First-principles data

Within PBE, PdNi (No. 166) is found to have a density of states within about 0.2 eV of the Fermi level of 1.559 states/eV per atom, a mean Fermi velocity of 2.623 10⁵ m/s, a spin polarisation near the Fermi level of -68.73 % and a largest spin moment on one atom of 0.843 μB.
Within r2SCAN, the (001) surface of AgAl5 (P2/m) (20.8 Å film) (remark: doubtful) is found to have a density of states within about 0.2 eV of the Fermi level of 0.346 states/eV per atom.
Within PBE, FeCoNi (No. 156) is found to have a density of states within about 0.2 eV of the Fermi level of 0.972 states/eV per atom, a mean Fermi velocity of 2.665 10⁵ m/s, a spin polarisation near the Fermi level of -66.87 % and a largest spin moment on one atom of 2.628 μB.
Within r2SCAN, the (110) surface of Hf3C2N (I4/mmm) (6.9 Å film) is found to have a density of states within about 0.2 eV of the Fermi level of 0.186 states/eV per atom.
Within PBE, a (001) film of TiC (about 11 Å thick, with Nb for the outermost Ti) is found to have a density of states within about 0.2 eV of the Fermi level of 0.226 states/eV per atom.
Within optB88-vdW, a (10-10)-oriented surface of Pd6GeSi2 (No. 189) (11.3 Å slab) is found to have a density of states within about 0.2 eV of the Fermi level of 0.268 states/eV per atom.
Within MS2, a (110)-oriented surface of CuSn4 (No. 68) (5.5 Å slab) is found to have a density of states within about 0.2 eV of the Fermi level of 0.409 states/eV per atom.
Within PBE+rVV10L, a (110)-oriented slab of PtAl (approx. thickness 13 Å, Ge instead of the outermost Al) is found to have a density of states within about 0.2 eV of the Fermi level of 0.389 states/eV per atom.
Within PBE, a (10-10)-oriented surface of NaHg2 (No. 191) (9.0 Å slab) is found to have a density of states within about 0.2 eV of the Fermi level of 0.353 states/eV per atom.
Within PBEsol, a (110)-oriented surface of ZrMoSi (No. 69) (8.8 Å slab) is found to have a density of states within about 0.2 eV of the Fermi level of 0.928 states/eV per atom.
Within PBE, a (010)-oriented surface of VFeB2 (No. 38) (4.5 Å slab) is found to have a density of states within about 0.2 eV of the Fermi level of 1.035 states/eV per atom, a spin polarisation near the Fermi level of -18.48 % and a largest spin moment on one atom of 1.891 μB.
A (001)-oriented surface of WGeSi (No. 63) (11.6 Å slab) was studied in WC, where its density of states within about 0.2 eV of the Fermi level equals 0.630 states/eV per atom.
Within PBEsol, the (101) surface of YTi2S4I (P4/mmm) (4.1 Å film) is found to have a density of states within about 0.2 eV of the Fermi level of 0.821 states/eV per atom.
A (101)-oriented surface of khatyrkite (Al2Cu) (9.5 Å slab) was studied in PBE+D4, where its density of states within about 0.2 eV of the Fermi level equals 0.393 states/eV per atom.
A (001)-oriented surface of TiMo2Si6 (No. 21) (6.5 Å slab) was studied in PBE, where its density of states within about 0.2 eV of the Fermi level equals 0.552 states/eV per atom.
A (110)-oriented surface of RuNiAgAl2 (No. 107) (6.3 Å slab) was studied in PBEsol, where its density of states within about 0.2 eV of the Fermi level equals 0.533 states/eV per atom.
Ag4Te3 (No. 166) was studied in PBEsol, where its density of states within about 0.2 eV of the Fermi level equals 0.544 states/eV per atom.
Within PBEsol, NaTl-type LiAl is found to have a density of states within about 0.2 eV of the Fermi level of 0.179 states/eV per atom and a mean Fermi velocity of 5.509 10⁵ m/s.
A (100)-oriented surface of Ti2BC (No. 11) (4.4 Å slab) was studied in PBEsol, where its density of states within about 0.2 eV of the Fermi level equals 0.522 states/eV per atom.
A (010)-oriented surface of ordered Ta0.5Nb0.5 (No. 65) (9.3 Å slab) was studied in AM05, where its density of states within about 0.2 eV of the Fermi level equals 1.327 states/eV per atom.
The (100) surface of WMoN2 (Imm2) (4.3 Å film) was studied in PBE, where its density of states within about 0.2 eV of the Fermi level equals 0.692 states/eV per atom.
Within PBE, a (11-20)-oriented surface of SrAlGe (No. 187) (4.3 Å slab) is found to have a density of states within about 0.2 eV of the Fermi level of 0.990 states/eV per atom.
Within PBEsol, Nb3MoCN2 (No. 107) is found to have a density of states within about 0.2 eV of the Fermi level of 0.527 states/eV per atom.
Within RPBE, a (11-20)-oriented surface of PdCoO2 delafossite (8.6 Å slab) is found to have a density of states within about 0.2 eV of the Fermi level of 0.542 states/eV per atom.
A (10-10)-oriented surface of hexagonal FeGe (No. 191) (10.0 Å slab) was studied in PBE, where its density of states within about 0.2 eV of the Fermi level equals 0.635 states/eV per atom, its spin polarisation near the Fermi level equals -30.16 % and its largest spin moment on one atom equals 2.087 μB.
The (11-20) surface of CoNiSi4 (R-3m) (7.5 Å film) was studied in vdW-DF-C09, where its density of states within about 0.2 eV of the Fermi level equals 0.380 states/eV per atom.
W3Ge2Si4 (C2/m) was studied in PBE, where its density of states within about 0.2 eV of the Fermi level equals 0.149 states/eV per atom, its shear modulus (Hill average) equals 170.0 GPa and its Young's modulus (Hill average) equals 397.9 GPa.
The (10-10) surface of BiPd (P63/mmc) (11.2 Å film) was studied in PW91, where its density of states within about 0.2 eV of the Fermi level equals 0.691 states/eV per atom.
A (110)-oriented slab of TiAu (approx. thickness 7 Å, Cu instead of the outermost Au) was studied in LDA, where its density of states within about 0.2 eV of the Fermi level equals 1.378 states/eV per atom, its spin polarisation near the Fermi level equals -4.43 % and its largest spin moment on one atom equals 0.689 μB.
Within vdW-DF-cx, a (010)-oriented surface of TaW2Mo3 (No. 35) (9.0 Å slab) is found to have a density of states within about 0.2 eV of the Fermi level of 0.825 states/eV per atom.
Within PBE, a (100)-oriented slab of TiAl4 (film thickness ~11 Å, {210}-oriented with respect to the parent cubic axes, Ga in place of the outermost Al) is found to have a density of states within about 0.2 eV of the Fermi level of 0.562 states/eV per atom.
A (100) film of Cu3Si (about 7 Å thick, with Au for the outermost Cu) was studied in PBEsol, where its density of states within about 0.2 eV of the Fermi level equals 0.348 states/eV per atom.